Crystal  Symmetry  System  Method  Remark  Result
α-quartz SiO2  P3221  C on Si's site next to a vacancy of O, net spin 0 μB at charge 0 and 1 μB at charge -1, in a metastable form at charge 0  DD-r²SCAN  it has rearranged away from the named sites; such values missed their lab check  photon energy of vertical emission on electron capture at charge 0, if radiative 2.03 eV; vertical optical ionization energy, electron to the conduction band, initial charge state -1 5.49 eV; vertical PL energy, valence band hole captured by the defect at q = -1 5.09 eV; vertical optical transition energy for hole ionization at q = 0 8.55 eV
amorphous In-Ga oxide (In:Ga = 1:2)  -  O atom (bonded to 3 Ga; 2.89 Å from the defect) at an O vacancy holding one H (charge -1; as H on metal; the missing O was bonded to 3 Ga; nearest metals Ga at 1.9 Å, Ga at 2.1 Å, Ga at 2.4 Å, Ga at 2.7 Å and Ga at 3.4 Å)  LAK on r²SCAN geometries  such values missed their lab check; a learned potential made the glass; it may ionize in a larger cell; metals trap two of the electrons, and in HSE06 such forms are almost never as stable as charge +1  ¹⁷O quadrupolar coupling constant C_Q 5.19 MHz
substrate-free TiO₂ film (tetragonal rutile, P42/mnm) with (100) orientation and 6 layers of cations  -  2×2 supercell, on each face 1 × (3 O → 2 N) per 54 Å²  r²SCAN on r²SCAN+rVV10 geometries  not checked against measurements  γ_surf (mean of both faces, relative to the crystal and free NH3 and H2O at 0 K) 2.4 J/m²; ΔE per 3 O → 2 N substitution (vs. bare film, NH₃ in, H₂O out, negative if favorable) 4.846 eV; magnitude of the vacuum potential step across the slab 0.05 eV
amorphous In-Ga-Zn oxide (In:Ga:Zn = 1:3:2)  -  O atom (bonded to 1 In, 1 Ga and 2 Zn; 3.08 Å from the defect) at an O vacancy (charge +2; the missing O was bonded to 2 In and 1 Ga; nearest metals In at 2.2 Å, Ga at 2.8 Å, In at 3.0 Å, Zn at 3.2 Å and Ga at 3.3 Å)  r²SCAN  such values missed their lab check; a learned potential made the glass  ¹⁷O quadrupolar coupling constant C_Q 3.55 MHz; quadrupolar asymmetry parameter η_Q 0.75
ferroelectric orthorhombic HfO₂  -  N-N pair (N_O–N_O), charge +1, spin 1/2, on the O site with 3 Hf at a mean 2.10 Å and the O site with 3 Hf at a mean 2.10 Å, about C1 symmetry, nucleus: Hf with 6 O at 2.04 to 2.25 Å and 1 N at 2.35 Å, 3.2 Å from the atom with the most spin  HSE  the electron may be partly the host's own; the isotropic part lacks core polarization  ¹⁷⁷Hf A-tensor eigenvalue of smallest magnitude 72.9 MHz; ¹⁷⁷Hf principal hyperfine coupling constant (middle by magnitude) 73.2 MHz; ¹⁷⁷Hf HFC principal value A_ii (greatest in magnitude) 89.7 MHz
N(CH₃)₂ elimination from Al(N(CH₃)₂)3* to Al(N(CH₃)₂)2* + N(CH₃)₂* on Al-terminated RuAl(100) with an O precoverage of 16.1 per nm²  -  surface cell area 1.61 nm²  harmonic transition-state theory on r²SCAN+rVV10//rev-vdW-DF2  the same calculation in rev-vdW-DF2 missed its lab check on clean surfaces' barriers; the surface itself rearranges; the layer rearranges into a lower form than its reference; counts from the reactant's rearranged layer; the top may be too high, as its layer is in a higher form than the reactant's; may include a further rebuilding of the surface; only an estimate, as no saddle converged; may be too fast, as any rise to the separated fragments isn't counted  log10 of the forward rate coefficient in s⁻¹ at 200 °C -7.2; log10 of the forward rate coefficient in s⁻¹ at 300 °C -3.6; log10 of the forward rate coefficient in s⁻¹ at 400 °C -1.0
Mg₃CdTe₄  P4̄3m  B dopant on a Mg site, atomically ordered alloy  HSE  a further charge may be stable; this method missed its lab check  highest thermodynamically stable charge state 1 e; lowest stable net charge -1 e
gallium zinc oxide (amorphous, 5 Ga per 1 Zn)  -  O atom (bonded to 3 Ga; to 4 Ga without the defect; 1.37 Å from the defect) at an O vacancy with one H 3.9 Å away (charge +1; as H on metal; the missing O was bonded to 3 Ga; the metals nearest to the vacant site are Ga at 1.8 Å, Ga at 2.1 Å, Ga at 2.4 Å, Ga at 2.9 Å and Ga at 3.2 Å)  LAK on r²SCAN geometries  such values missed their lab check; a learned potential made the glass  ¹⁷O quadrupolar coupling constant C_Q 5.09 MHz
the aqueous equilibrium [TeO(C2H4NO2)(OH)4]⁻ ⇌ [TeO2(C2H4NO2)(OH)3]²⁻ + H⁺  -  ligand, in any protonation state: glycinate  ωB97M-V/SMD//B3LYP-D4 with no outer waters and a literature proton hydration energy  this method missed its lab check; the method's mean absolute error on like measurements is 4.1 log units  dissociation constant (pKa, 25 °C) 11.4; standard Gibbs free energy of reaction at 25 °C 65.0 kJ/mol
interstitial H near the interface of orthorhombic Hf0.5Zr0.5O2(100) on amorphous SiO2  -  1.8 Å into the amorphous SiO2 from interface 1, bonded to 1 O at charge +1, bonded to 1 Si at charge -1  HISS  one site in one model; the H stays a proton, with its electrons on the stack's own atoms; its depth differs with its charge; the same calculation in HSE06 missed its lab check  effective correlation energy U_eff at charge state 0 -2.98 eV
Si-segregated Rh(111)/Ti(0001) coincidence interface  -  areal solute density 1/1.00 nm⁻², commensurate 16:13 surface cells, θ = 13.9°, ε(Ti) = 1.6%, 1.6%  RPBE  not checked against measurements; an idealized interface, with no sites tried inside the Ti; a lower structure may exist  lowest segregation energy, referenced to a substitutional site in bulk Rh (negative values favour segregation) 0.03 eV
HfO₂ (polar orthorhombic, No. 29) doped with Al on 6.25% of cation sites and H on 3.12% of anion sites  -  zero stress, single Hf₃₀Al₂O₆₂H₂ SQS, homogeneous polarization switching via the tetragonal phase  r²SCAN  the same calculation in r2SCAN+rVV10 missed its lab check; the tetragonal structure is distorted; real films switch at far lower fields  E_c,int from the path's maximum slope, forward direction 16.8 MV/cm; intrinsic switching field from the maximum slope of the energy path, backward 9.8 MV/cm
diffusion of the pair of substitutional Ta and a vacancy on Al sites in bulk Al3Sc  -  -  r²SCAN  this method missed its lab check  migration activation energy 1.56 eV
iridium interstitial in amorphous Ga₂O₃  -  charge +1, Fermi level at the gap centre, ⟨lowest-energy site⟩ averaged over the simulation cells  HSE06 on r²SCAN geometries  not checked against measurements; a learned potential made the glass  formation energy with μ_Ir set to the energy of an isolated Ir atom -5.14 eV
vapor-phase ligand metathesis of SiH₂I₂ with SiF₄ giving SiHFI₂ and SiHF₃  -  -  transition-state theory with Eckart tunneling on CCSD(T)//ωB97X-D3(BJ)  not checked against measurements; its basis overbinds saddles with such heavy atoms, so the barrier is probably too low  log₁₀[k_∞(100 °C)/(cm³ molec⁻¹ s⁻¹)] -40.6; log₁₀[k_∞(200 °C)/(cm³ molec⁻¹ s⁻¹)] -35.1; log₁₀[k_∞(300 °C)/(cm³ molec⁻¹ s⁻¹)] -31.5; log₁₀[k_∞(400 °C)/(cm³ molec⁻¹ s⁻¹)] -28.9
Ni  -  V_Ni-mediated Nb_Ni diffusion, path: the lowest for long-range travel  RPBE  this method missed its lab check  migration energy E_m at ΔV/V_0 = -1.5% (hydrostatic) 1.050 eV; migration energy E_m at ΔV/V_0 = +1.5% (hydrostatic) 0.977 eV; migration energy at -2% biaxial strain in the (111) plane for the most favorable orientation 1.072 eV; migration energy at +2% biaxial strain in the (111) plane for the most favorable orientation 0.948 eV; diffusion barrier for the most favourable orientation under uniaxial [100] loading, strain -1% 0.975 eV; diffusion barrier for the most favourable orientation under uniaxial [100] loading, strain +1% 0.952 eV
HfZrO₄  Cmmm  As dopant on an O site, Wyckoff 4g, CN = 1 (Hf) + 2 (Zr), ⟨d⟩ = 2.10 Å  HSE  the carriers may be the host's own; a charge may not be stable; not checked against measurements  highest thermodynamically stable charge state 7 e
4-atom antimony nucleus on the clean MgO(100) surface  -  not reacted with the substrate  rev-vdW-DF2  the same calculation in r2SCAN+rVV10 missed its lab check  ΔE(upright or heaped − flat-lying) -1.37 eV
In₂O₃ with an amorphous structure  -  H atom (neighbours In at 1.96 Å (which has 5 O), In at 2.00 Å (5 O); nearest O at 2.66 and 2.67 Å) at an O vacancy holding two H (charge +2; as one H on metal and a hydroxyl; the missing O was bonded to 4 In; nearest metals In at 2.1 Å, In at 2.1 Å, In at 2.4 Å, In at 2.6 Å and In at 3.5 Å)  LAK on r²SCAN geometries  such values missed their lab check, which had only other elements; a learned potential made the glass  C_Q(²H) 0.032 MHz; quadrupolar asymmetry parameter η_Q 0.86
amorphous In-Ga-Zn oxide (In:Ga:Zn = 2:3:1)  -  In atom (bonded to 5 O at 2.06 to 2.22 Å), defect-free, quenched sample 4  LAK on r²SCAN geometries  such values missed their lab check, which had only other elements; a learned potential made the glass; the sign means little, as η is near 1  C_Q(¹¹⁵In) 133 MHz
amorphous In-Ga oxide (In:Ga = 2:1)  -  In atom (bonded to 7 O; 2.75 Å from the defect) at interstitial H (charge -1; as a hydroxyl; nearest metals Ga at 2.3 Å, In at 2.4 Å, In at 2.5 Å, In at 2.7 Å and In at 2.8 Å)  HSE06 on r²SCAN geometries  such values missed their lab check, which had only other elements; a learned potential made the glass; it may ionize in a larger cell; metals trap two of the electrons, and in HSE06 such forms are almost never as stable as charge +1  C_Q(¹¹⁵In) -188 MHz
In substituting for Hf near the a-HfO₂/a-In₂O₃ interface  -  0.4 Å from interface 1 in a-HfO₂, coordinated by 6 O  HISS  one site in one model; involves a charge at which the stack's own anions bond to each other; not converged with the cell's size; the same calculation in HSE06 missed its lab check  thermodynamic transition level ε(+1/-1) relative to the valence band maximum of amorphous In₂O₃ 2.01 eV
adsorbed Al monomer on Au(111) stretched biaxially by 1.5%  -  -  transition-state theory on PBEsol with r²SCAN+rVV10's prefactor  not checked against measurements; the adatom is metastable, as it's lower once it enters or rearranges the surface; the prefactor is assumed, and may be tenfold off  per-path rate constant for adatom exchange with a surface atom at 25 °C 1.8e+08 s⁻¹; per-path rate constant for adatom exchange with a surface atom at 100 °C 1.4e+09 s⁻¹; per-path rate constant for adatom exchange with a surface atom at 250 °C 1.5e+10 s⁻¹; per-path rate constant for adatom exchange with a surface atom at 400 °C 5.3e+10 s⁻¹
isolated Mn atom on F–Si(111) with one F bonded to every outermost Si atom  -  -  r²SCAN+rVV10  functionals disagree on its spin; an idealized termination  d_min(adatom–F) at the lowest-energy adsorption site 2.25 angstrom; height above the topmost atom of the clean surface at the most stable adsorption site 1.11 angstrom; absolute Hirshfeld spin moment of the adatom at its most stable site 5.68 μB
monoclinic ZrO₂  P2₁/c  vacancy-Ga pair (V_O–Ga_Zr), charge +2, spin 1/2, on the O site with 3 Zr at a mean 2.09 Å, about C1 symmetry, nucleus: O with 1 Ga at 1.97 Å and 2 Zr at 2.18 to 2.68 Å, with the most spin  PBEsol on HSE06 geometries  -  ¹⁷O Fermi contact term -26.8 MHz; anisotropic ¹⁷O hyperfine coupling constant b (A∥ = a + 2b) -92.9 MHz; ¹⁷O quadrupolar coupling constant C_Q -7.91 MHz; Voronoi spin population of the atom 0.624 electrons
antipolar Pbca-ZrO₂ with 1.56% O-site vacancies that are not charge-compensated  -  Zr₃₂O₆₃ cell, energetically most favorable orientation of this phase when held to the polar phase's (001) plane at +2% equibiaxial strain  r²SCAN+rVV10  not checked against measurements  minimum pseudocubic lattice parameter 4.948 angstrom; pseudocubic lattice parameter b_pc, with a_pc ≤ b_pc ≤ c_pc 5.163 angstrom; long-axis lattice parameter of the pseudocubic cell 5.375 angstrom
amorphous Hf2Si2O5N2  -  reaction Si-O + H2 → Si-H + H-O of one molecule with one Si-O bond, mean over 3 typical bonds  rev-vdW-DF2 on r²SCAN+rVV10 geometries  the same calculation in r2SCAN+rVV10 missed its lab check on reaction energies; a learned potential made the glass; the search is unsure in glasses with a metal; at some sites the attacked bond doesn't fully break  energy change on reaction, starting from the free gas and the gas-free glass (negative when favoured) 1.60 eV
m-Hf₀.₅Zr₀.₅O₂ (001) slab in vacuum (P21/c, 6 cation layers)  -  Hf and Zr in alternate planes, 2×1 cell, bare, doped with 1 Si for Hf per 53 Å² cell, dopants in the middle layers  r²SCAN+rVV10  not checked against measurements  average effective coordination number of Si 4.0; mean distance from Si to its bonded neighbours 1.666 angstrom; ⟨q_Bader⟩ of Si 3.20 e; mean Δ(bond vector) far from dopants 0.15 angstrom
SiH₃N(CH₃)₂_ad → N(CH₃)₂_ad + SiH₃_ad on Br-precovered TaSi₂(101̄2) (Si-term., 7.9 Br_ad/nm²)  -  surface cell area 1.53 nm²  rev-vdW-DF2  this method missed its lab check on clean surfaces' barriers; the layer has a lower arrangement that the search missed; the saddle has no imaginary mode on a rigid slab; the surface itself rearranges; the layer rearranges into a higher form than its reference, and a lower one may exist; may include a further rebuilding of the surface; a lower path, on which other bonds change too, may exist  E_TS relative to the gas-phase reactant 3.07 eV
ZnTe (F-43m) with a substitutional aluminum concentration of 1.1×10²¹ cm⁻³ (6.25% of the zinc sublattice)  -  neutral dopants in a periodic supercell, lattice constants fixed at the undoped r2SCAN+rVV10 values, without SOC  LAK on r²SCAN geometries  not checked against measurements; the sampled k-points may miss some valleys  Fermi level relative to the conduction band minimum 0.533 eV
InGaZnO₄ with an amorphous structure  -  O vacancy holding one H (charge 0; as H on metal; the missing O was bonded to 3 In and 1 Zn; nearest metals Zn at 1.8 Å, In at 1.9 Å, In at 2.3 Å, In at 2.3 Å and Ga at 3.5 Å)  HSE  not checked against measurements; a learned potential made the glass; it may ionize in a larger cell  relative energy E_rel (zero at the mean of the two neighboring charge states, positive for a never-stable form) 0.42 eV
β-Si3N4(0001) with 6.0 F and 6.0 NH per nm², after adsorbing 1.3 HF per nm²  -  1.50 nm² cell  r²SCAN+rVV10  a rebuilt layer, which a real surface needn't reach  vacuum level shift relative to the unmodified surface, referenced to the electrostatic potential deep in the slab -0.23 eV